DFT results

r²SCAN+rVV10 predicts that the reaction F* + BF2* → BF3 (ligand's removal by a reducing agent's fragment; following BF3 → BF2* + F*; the grafted B is bonded to two Mo of the surface) on clean Mo(110) (lateral cell area of 1.12 nm²) has a R(B-F) in the transition-state geometry, new bond of 1.84 angstrom, a TS bond length of the shorter of the two B–Mo bonds that are cleaved of 2.46 angstrom, a TS bond length of the longer of the two B–Mo bonds that are cleaved of 2.59 angstrom, a length of the shortest of 4 scissile F–Mo bonds in the TS geometry of 2.17 angstrom, a length of the longest of 4 scissile F–Mo bonds in the TS geometry of 3.31 angstrom and a lower bound on the TS imaginary frequency of 288 cm⁻¹.

PBE0-D3(BJ)//ωB97X-D3(BJ) predicts that dissociative ionization of gaseous SeF3 into SeF2 + F⁺ + 2 e⁻ by electron impact (remark: not checked against measurements) has a thermochemical reaction threshold ΔE(0 K) of 20.18 eV.

PW6B95-D3(BJ)//ωB97X-D3(BJ) predicts that the prereaction complex for gas-phase formation of Cu(NH2NH) and HI from CuI and N2H4 by protonolysis (spin singlet) (remark: not checked against measurements) has a ΔH_298 with respect to the isolated reactants of -138.6 kJ/mol.

r2SCAN meta-GGA predicts that the Frank partial of interstitial type in GaSb [F-43m] (Burgers vector 1/3⟨111⟩, line along ⟨110⟩, fault plane (111), lowest core structure found, dipole array with cores 22 Å apart) (remark: the same calculation in HSE06 missed its lab check; the cell has little or no gap, so it may not be converged) has an energy of the highest occupied state above the bulk valence band maximum, taken over both cores, for a bulk band gap of 0.42 eV of 0.12 eV and a LUMO energy above the bulk valence-band edge, both cores considered, with a bulk bandgap of 0.42 eV of 0.15 eV.

HSE06 ΔSCF on r²SCAN geometries predicts that the carbon interstitial in w-AlN (charge +2, atom: Al with 4 N at 1.87 to 2.18 Å, 1 C at 1.92 Å and 3 Al at 2.63 to 2.64 Å, 1.9 Å from the defect) (remark: such values missed their lab check, which had only other elements) has an Al 2p core-level shift (CLS) referenced to the ideal bulk crystal of 1.11 eV.

rev-vdW-DF2 predicts that the elementary step CH3CCHCCH2* → CH2CCHCCH2* + H* at the Al/Ni-terminated (110) surface of NiAl (remark: this method missed its lab check) has a forward activation barrier from the adsorbed reactant of 0.70 eV.

rev-vdW-DF2 gives the band of the symmetric C-H stretch of CH3 bonded to Si (one mode per cell) at the reacting site after the step N-H* + SiMe2(NMe2)2 → N-SiMe(NMe2)2* + CH4 on β-Si3N4(0001) with 6.0 NH2 and 6.0 NH per nm² (1.5 nm² cell) (remark: the product may have lower forms) an average interatomic distance in the bonds that stretch of 1.104 angstrom.

r²SCAN on r²SCAN+rVV10 geometries gives a surface Ge atom (bonded to H, 2 Ge and Si; 1.5 Å below the surface's top heavy atom) of Si0.5Ge0.5(100) with every Si–Ge dimer saturated by OH (on Si) and H (on Ge), adjacent dimers in a row oppositely oriented (remark: one random arrangement of the alloy) a ground-state Bader charge of Ge of 0.20 e and a q_Bader(Ge) with the core hole (hole charge included) of -0.18 e.

RPBE gives a regular Si-O bond near the interface of amorphous SiO2 on amorphous InGaZnO4 (model 2) (0.8 Å into the amorphous SiO2 from interface 2, total charge 0, reaction: Si-O + H2 → Si-H + H-O) (remark: one path at one site in one model; not checked against measurements) an EIS relative to neutral site + H2(g) of 0.63 eV and a final-state energy, EFS, with the bare neutral site and H2 in the gas phase as the energy zero of 1.57 eV.

LAK on r²SCAN geometries gives an In atom (neighbours O at 2.08, 2.15, 2.18, 2.22, 2.29 and 2.34 Å; nearest metal In at 3.23 Å; 3.3 Å from the defect) at an O vacancy (charge +2; the missing O was bonded to 3 In and 1 Zn; nearest metals Zn at 1.9 Å, In at 2.1 Å, In at 2.4 Å, In at 2.9 Å and In at 3.3 Å) in amorphous ternary oxide containing indium and zinc in a mole ratio of 2 to 1 (remark: such values missed their lab check, which had only other elements; a learned potential made the glass; includes a lasting rearrangement of the glass) a C_Q(¹¹⁵In) of -209 MHz and a quadrupolar asymmetry parameter ηQ of 0.66.

TASK on r²SCAN geometries gives the P-4m2 phase of Si3Ge with gallium substituted for 6.25% of its germanium atoms (7.5×10²⁰ dopants per cm³) (long-range-ordered alloy, regularly spaced neutral dopants, constrained to the pristine r2SCAN cell, no SO coupling) (remark: the same calculation in HSE06 missed its lab check) an optical m* for p-type carriers of 0.317 m_0 and a ħω_p of 1.81 eV.

HSE06 on r²SCAN geometries predicts that a Ga atom (bonded to 4 O at 1.81 to 1.89 Å) in amorphous Ga-Zn oxide (Ga:Zn = 5:1) (defect-free, quenched sample 1) (remark: such values missed their lab check; a learned potential made the glass) has a C_Q (e²qQ/h) of ⁷¹Ga of 23.4 MHz.

HSE06 on r²SCAN geometries predicts that an O atom (bonded to 2 In and 1 Ga at 1.88 to 2.19 Å) in amorphous In-Ga oxide (In:Ga = 1:1) (defect-free, quenched sample 2) (remark: such values missed their lab check; a learned potential made the glass) has a ¹⁷O NMR quadrupolar coupling parameter C_Q of 5.78 MHz.

one-shot HSE06 on r²SCAN+rVV10 orbitals and geometries predicts that a free-standing cubic (P-43m) HfO2(111) slab with 5 cation layers (no adsorbates, symmetry imposed) (remark: not checked against measurements; keeps its phase only while its symmetry is held) has a surface energy γ (mean of both faces) of 1.12 J m⁻² and a relative energy ΔE referenced to monoclinic P21/c bulk of 496.3 meV per cation.

scalar-relativistic r²SCAN predicts that a single gas-phase pair of neutral Mn and Sb atoms (classical trajectories on the repulsive branch of the lowest potential curve found, Mn impinging on stationary Sb, laboratory impact energy) (remark: not checked against measurements) has a nuclear contribution to the stopping cross section at 145 eV of 283 eV Å², a nuclear contribution to the stopping cross section at 435 eV of 524 eV Å², a nuclear contribution to the stopping cross section at 1451 eV of 914 eV Å² and a nuclear contribution to the stopping cross section at 4354 eV of 1450 eV Å².

r2SCAN meta-GGA gives Al0.83Sc0.17N in the NaCl (B1) structure containing 2.08% yttrium on the metal sites (relaxed lattice parameters and positions (zero stress), one Al39Sc8YN48 SQS, no configurational averaging) (remark: not checked against measurements) a cell parameter a of 4.157 angstrom.

r²SCAN with HSE06 band edges gives titanium on the gallium site in 3C-GaP (best-case growth conditions for incorporation, μ_Ti = -1.6 eV and μ_Ga = 0 eV with the elemental standard states as zero) (remark: not checked against measurements) a formation energy E_f of the defect with charge +1 for a Fermi level at the top of the valence band of 1.18 eV, a formation energy E_f of the defect with charge 0 for a Fermi level at the top of the valence band of 2.01 eV, a formation energy E_f of the defect with charge -1 for a Fermi level at the top of the valence band of 3.56 eV, a formation energy E_f of the defect with charge -2 for a Fermi level at the top of the valence band of 6.30 eV and a ΔHf (EF = E_VBM + Eg/2) of 2.01 eV.

LAK on r²SCAN geometries gives an In atom (bonded to 6 O at 2.08 to 2.46 Å) in amorphous ternary oxide containing indium and gallium in a mole ratio of 3 to 1 (defect-free, melt-quenched sample 2) (remark: such values missed their lab check, which had only other elements; a learned potential made the glass) a C_Q(¹¹⁵In) of -252 MHz.

ωB97M-V/SMD//B3LYP-D4 predicts that the second transition state in the aqueous cleavage of the Si-C bond of Si(OH)3-CH2SiH3 (a cluster model of SiC or SiCO) by HF (4 further explicit waters, etchant at 1 mol/L, dissociative path; at this point: Si-F forms and 2 H transfers) has an IAO-derived charge of the silicon center of 1.86 e, an IAO partial charge of the leaving carbon atom of -0.89 e and a Wiberg index of the developing Si···F bond of 0.07.

BEEF-vdW on rev-vdW-DF2 geometries predicts that an ordered monolayer of the phosphonic acid C12H11O3P (R-PO(OH)2 → RPO3H* + H*, R = biphenyl-4-yl, H* on a surface anion) on pristine m-WO3(001) (surface density 1.84 molecules per nm², 1 in each cell) (remark: not checked against measurements; protons moved, so the layer isn't quite the equation's product) has a monolayer formation energy per molecule from the uncoated substrate and the vapor (negative values favorable) of -1.87 eV.

r²SCAN+rVV10 predicts that Pt(MeCp)Me3 adsorbed on 4H-SiC(0001), with one OH on each top Si atom (undissociated, 1.02 molecules/nm²) (remark: an idealized termination) has a surface distortion energy of 0.01 eV, an adsorbate preparation energy of 0.01 eV, an interaction energy of adsorbate and substrate frozen in their adsorbed geometries of -0.62 eV and a nonlocal correlation contribution to the adsorption energy (dispersion) of -0.46 eV.

transition-state theory on rev-vdW-DF2//r²SCAN+rVV10 predicts that tricarbonyl(2,3-dimethylbutadiene)ruthenium adsorbed on amorphous MoO3 with 4.1 OH/nm² (model of the native oxide on Mo) (supercell area 1.46 nm², p_gas = 10 Pa) (remark: not checked against measurements; an electron probably moves on adsorption; one patch of a glass that a learned potential made) has a log₁₀ of the equilibrium fractional surface coverage of the undissociated molecule at 250 °C, reactions excluded of -7.9.

GGA-PBEsol gives randomly distributed substitutional Si on V sites in VSi2 [P6_222, no. 180] (V-site fraction 37%, overall site fraction 12.2/100) (remark: the lattice partly rebuilt itself on relaxing; not fully relaxed) an electronic density of states at the Fermi energy, N(EF) of 0.44 states/(eV atom).

r²SCAN+rVV10 gives rutile TiO2 with 1 Sr for Ti and 1 O vacancy in 16 formula units (lowest arrangement found, stress-free, space group Cm) (remark: not checked against measurements; the rutile cell is partly reconstructed; the rutile cell can't hold a distortion that may lower it) an oxygen character of the valence-band-edge states of 0.97, a Ti contribution to the conduction band minimum of 0.94 and an O contribution to the conduction band minimum of 0.06.